Crystal, Symmetry, Case, Functional, Remark, Result
gas-phase reaction Al(NMe2)3 + NH3 → Al(NH2)(NMe2)2 + HNMe2, -, -, ωB97M(2)//PBE0-D3(BJ), not checked against measurements; the saddle lies below the separated products; the reactants first form a complex; the barrier from the reactants' complex may be much higher, "activation enthalpy at 298 K (one step, from separated reactants) -21.5 kJ/mol"
ionizing electron–WF5(NCO) collision producing WF5 + NCO⁺ + 2e in the gas phase, -, -, ωB97M-V//ωB97X-D3(BJ), not checked against measurements, thermochemical threshold energy at 0 K 15.22 eV
Cl dopant at the O site of amorphous Ga-Zn-O with cation ratio Ga:Zn = 1:1, -, "O site, pre-defect bonds 1.83/1.88 Å to Ga and 1.99 Å to Zn, EF = EC, vs. ½Cl2 and ½O2", HISS, a learned potential made the glass; not checked against measurements; one site in one model, formation energy (charge -1) 2.63 eV
gas-phase ion-pair formation e⁻ + HfPh(OMe)3 → Hf(OMe)3⁺ + Ph⁻ + e⁻, -, -, r2SCAN-D4//ωB97X-D3(BJ), not checked against measurements, thermochemical threshold energy at 0 K 8.71 eV
Hf_Mo defect 4.6 Å beneath the Si-terminated hexagonal MoSi2(10-11) surface, -, -, r2SCAN+rVV10 on rescaled rev-vdW-DF2 geometries, the same calculation in rev-vdW-DF2 missed its lab check on pure metals, "substitution energy (Hf taken from solid Hf, Mo returned to solid Mo) 0.29 eV"
HfO2, "Pca2_1, No. 29", "argon interstitial, μi = μi(pure element) for every species", rev-vdW-DF2 with HSE06 band edges, a lower state may be missing; not checked against measurements, formation energy with Fermi level in mid gap 7.09 eV; most stable charge with Fermi level in mid gap 0.00 e
cyclo[C(CH2CH3)CH2CH2CH2CHCH]* → cyclo[C(CH2CH3)CH2CH2CHCHCH]* + H* on Mo(110), -, -, r2SCAN+rVV10//rev-vdW-DF2, the same calculation in rev-vdW-DF2 missed its lab check, activation barrier from the adsorbed reactant 0.28 eV
In-alloyed layered hexagonal AlN (buckling fixed at zero) with an overall In cation fraction of 25% and layer-by-layer dopant filling of contiguous basal planes, -, unstrained Al36In12N48 supercell, r2SCAN+rVV10, -, volume per cation site 22.42 Å³; c/a ratio 1.274
bare α-Al2O3(0001), -, "ordered monolayer of the carboxylic acid C19H38O2 (R-COOH → RCOO* + H*, R = octadecyl, H* on a surface anion), 2.56 molecules per nm², 1 per cell", rev-vdW-DF2, "this kind of calculation missed its lab check; a surface atom has sunk, which raises the work function, and another form may be as low", "monolayer thickness (from the uncoated surface's top atom to the molecules', not counting H) 14.2 Å"
Mo-site-doped 2H-MoSe2 (P63/mmc) with an atomic ratio Ta/(Mo + Ta) of 4.17% (6.7×10²⁰ cm⁻³), -, "periodically doped bulk layered solid, neutral dopants, cell held at the pristine r2SCAN+rVV10 size and shape, no spin-orbit interaction", LAK on r2SCAN+rVV10 geometries, the same calculation in HSE06 missed its lab check, theoretical change in the band gap on doping (between the host-like band edges) -0.033 eV
InGaZnO4 in a low-density amorphous state at 4.75 g/cm³, -, "In atom (with a share of the trapped electrons; neighbours O at 2.06, 2.13 and 2.22 Å; nearest metal Zn at 2.92 Å; 5.11 Å from the defect) at interstitial H (charge -1; as a hydroxyl; nearest metals Zn at 2.3 Å, In at 2.6 Å, In at 2.7 Å, In at 2.8 Å and Ga at 2.9 Å)", LAK ΔSCF on r2SCAN geometries, "not checked against measurements; a learned potential made the glass; metals trap two of the electrons, and in HSE06 such forms are almost never as stable as charge +1; includes a lasting rearrangement of the glass; without the cell's charged background, about 0.2 eV higher per unit of positive charge", core-level In 3d binding-energy shift (relative to its element's mean in the defect-free film) -0.47 eV
Al(iPr-amd)(CH3) adsorbed on Cu(111), -, "iPr-amd: N,N'-diisopropylacetamidinate", rev-vdW-DF2, -, shortest bond from adsorbate Al to surface Cu 2.60 Å; longest Al-C bond length within the adsorbate 2.37 Å; longest C-C bond length within the adsorbate 1.53 Å; Al-N bond length within the adsorbate 1.95 Å; longest C-N bond length within the adsorbate 1.46 Å
first transition state for cleavage of the Ge–Si bond in the SiGe cluster model GeH2(OH)-SiH3 by OH⁻ in aqueous solution, -, "3 further explicit waters, etchant at 1 mol/L, associative path; at this point: Ge-O forms and H transfer", ωB97M-V/SMD//B3LYP-D4, -, Ge-Si Wiberg bond order (bond to the leaving group) 0.97; intrinsic atomic orbital charge on the central Ge 0.64 e; intrinsic atomic orbital charge on the leaving Si 0.40 e; Ge-O Wiberg bond order (forming bond) 0.21
unpassivated clean GaN(10-10) surface, -, "reaction NH3(g) → NH2* + H* (dissociative adsorption; NH2 goes to the Ga atom and H to the N atom) at two top atoms that surface each other across a trough (bare Ga and bare N), periodic surface cell, 1.32 nm²", transition-state theory on HSE06-D3(BJ)//r2SCAN+rVV10, r2SCAN+rVV10 missed its lab check on barriers, "log10 of the rate constant of crossing the barrier in s⁻¹ (from the adsorbed state, 700 °C) 12.4; log10 of the rate constant of crossing the barrier in s⁻¹ (from the adsorbed state, 900 °C) 12.5; log10 of the rate constant of crossing the barrier in s⁻¹ (from the adsorbed state, 1100 °C) 12.6"
Si3Ge (P-4m2) doped with antimony to 2.5×10²⁰ cm⁻³ (0.694% of the silicon sites), -, "ordered alloy, periodic array of neutral dopants, site beside 2 Si and 2 Ge, at the undoped r2SCAN lattice, site symmetry mm2, no spin-orbit coupling", TASK on r2SCAN geometries, "the same calculation in HSE06 missed its lab check; another form is close in energy, and other methods may prefer it", theoretical change in the band gap on doping (between the host-like band edges) -0.024 eV
gaseous ZnHPh, -, -, PBE0-D3(BJ), -, dipole moment 0.50 D; HOMO energy -7.24 eV; theoretical HOMO-LUMO gap 6.34 eV; zero-point energy 254.2 kJ/mol; standard entropy at 298 K 337 J/(mol K); harmonic wavenumber of the strongest infrared band 1957 cm-1
β-Ga2O3, C2/m, "N on O's site next to N on O's site, charge +2, on the O site with 3 Ga at 1.84 to 1.94 Å, atom: O with 4 Ga at 1.91 to 2.07 Å, 3.2 Å from the defect", DFT-r2SCAN, -, Bader charge of O (ground state) -1.30 e; change in the Bader charge of O (from the perfect crystal) 0.01 e
"slab model of the monoclinic Hf0.5Zr0.5O2 (001) surface (P21/c, free-standing, 2 cation layers)", -, "Hf planes alternating with Zr planes, H2O coverage: 2 per 27 Å² cell on each face", one-shot HSE06 on r2SCAN+rVV10 orbitals and geometries, not checked against measurements; sensitive to the arrangement of H; the k-mesh can miss a band edge, "electron affinity (from the bulk band edge, face with the higher vacuum level) 1.67 eV; electron affinity (from the bulk band edge, face with the lower vacuum level) 1.43 eV"
diamond cubic Si, "Fd-3m, No. 227", "defect pair of a carbon interstitial and arsenic on a lattice site, charge -1, atom: C with 2 Si at 1.81 to 1.82 Å and 1 As at 1.88 Å, part of the defect", PBEsol ΔSCF on r2SCAN geometries, such values missed their lab check; one k-point can split like atoms by about 0.3 eV, core-level C 1s binding-energy shift (relative to C on Si's site at charge 0) -2.32 eV
unpassivated clean AlN(10-10) surface, -, "reaction H2O(g) → OH* + H* (dissociative adsorption; OH goes to the Al atom and H to the N atom) at two bonded surface atoms (bare Al and bare N), periodic surface cell, 1.23 nm²", r2SCAN+rVV10, -, length of the new O-Al bond in the product 1.72 Å; length of the new H-N bond in the product 1.02 Å
cation-codoped polar orthorhombic HfO2 containing In (12.5% of cation sites) and Ta (12.5% of cation sites), -, "all stresses relaxed to zero, one SQS model Hf24In4Ta4O64, homogeneous (not domain-wall) switching with polar and spacer layers swapped", r2SCAN+rVV10, not checked against measurements, "switching barrier 58.2 meV per formula unit; energy of the reversed state relative to the start, with the dopants left in place -0.4 meV per formula unit; spontaneous polarization (half the charge switched along c) 53.6 μC/cm²"
Pt2Si, "I4/mmm, No. 139", "under uniaxial tension along [110], all other stress components relaxed", DFT-r2SCAN, -, volume change (at 1% tensile strain) 0.4 %; volume change (at 1.75% tensile strain) 0.7 %; volume change (at 2.1% tensile strain) 0.8 %
D022 Al3Hf(112) with one adsorbed Cl atom per cell, -, simulation cell covering 116 Å² of surface, DFT-r2SCAN, not checked against measurements, fraction of reflected electrons that keep their in-plane wavevector 0.66; fraction of electrons reflected into another band 0.23
In3La, "Pm-3m, No. 221", -, RPBE + Boltzmann transport with electron-phonon scattering, the same calculation in r2SCAN missed its lab check, "phonon-limited resistivity at 295 K 19.7 μΩ cm; electron mean free path at 295 K, as ρλ over the phonon-limited resistivity 6.57 nm"
fcc Ag, -, "ruthenium-vacancy complex, lowest-energy state along the hop path", DFT-PBEsol, a rival form or path lies close; this method missed its lab check, relaxation volume -8.9 Å³
the reaction CH3OH* → CH3O* + H* on Ru(0001) precovered with 1.3 PhEt per nm², -, "1.59 nm² cell, PhEt: ethylbenzene", r2SCAN+rVV10//rev-vdW-DF2, the same calculation in rev-vdW-DF2 missed its lab check on clean surfaces' barriers; any barrier to entering the layer is left out, energy of the transition state relative to the gas-phase reactant -0.17 eV
antipolar orthorhombic (Pbca) HfO2 with W on 12.5% of the cation sites and compensating vacancies on 6.25% of the cation sites, -, "stress-free, one quasi-random Hf26W4O64 cell", r2SCAN+rVV10, -, mean Bader charge of W 3.10 e; mean Bader charge of Hf 2.73 e; mean Bader charge of O -1.30 e
Ir deposition reaction Ir(CH2CHCH2)3 (g) + 51/2 O3 (g) → Ir (s) + 9 CO2 (g) + 51/2 O2 (g) + 15/2 H2O (g), -, -, ωB97M(2) with measured sublimation enthalpies, the same calculation in ωB97M-V missed its lab check, reaction enthalpy at 298 K -103.55 eV
gas-phase reaction NbCl4(OH) → NbCl4 + OH, -, -, ωB97M-V//PBE0-D3(BJ), not checked against measurements, bond dissociation enthalpy at 298 K 333.5 kJ/mol; Gibbs energy of reaction at 298 K and 1 bar 287 kJ/mol; Gibbs energy of reaction at 500 K and 1 bar 256 kJ/mol; Gibbs energy of reaction at 700 K and 1 bar 227 kJ/mol
atomic O adsorbed on Al-terminated θ-CuAl2(001) precovered with 13.7 O per nm², -, cell cross-section 1.46 nm^2, RPBE//rev-vdW-DF2, "the same calculation in rev-vdW-DF2 missed its lab check on clean surfaces; the surface itself rearranges; the layer rearranges into a higher form than its reference, and a lower one may exist; the layer has a lower arrangement that the search missed; may include a further rebuilding of the surface", formation energy (against H2O(g) and H2(g)) -0.97 eV; change in adsorption energy from the clean surface (positive if weaker) 0.78 eV
chlorine–scandium neutral-atom pair in isolation, -, "head-on approach along the lowest potential curve found, at the stated c.m. energy", scalar-relativistic r2SCAN, not checked against measurements, distance of closest approach (at 1 eV) 1.657 Å; distance of closest approach (at 3 eV) 1.595 Å; distance of closest approach (at 10 eV) 1.449 Å; distance of closest approach (at 30 eV) 1.236 Å; distance of closest approach (at 100 eV) 0.944 Å; distance of closest approach (at 300 eV) 0.710 Å
K interstitial in a-Y2O3, -, Fermi level at the middle of the band gap, PBEsol on r2SCAN geometries, not checked against measurements; a learned potential made the glass, most stable charge state 1 e